Calculated properties

Within DFT (r2SCAN), RbLiMoO4 [P63] is found to have a mean atomic volume of 17.9 Å³/atom.